Calculated properties

Crystal	Case	Method	IAO net charge q(Ce) [e]	Average IAO charge per HO2 ligand [e]	Mean IAO charge of the aqua ligands [e]	Partial charge on the most positive H atom from intrinsic atomic orbital analysis [e]
[Ce(HO2)2(H2O)5]2+ cation in aqueous media	distorted tricapped trigonal prismatic, singlet, ligand bound by 2 O and 2 OH, protonated at coordinated O ×2; ligand, in any protonation state: peroxide	ωB97M-V/SMD//B3LYP-D4 with no outer waters	1.38	-0.21	0.21	0.439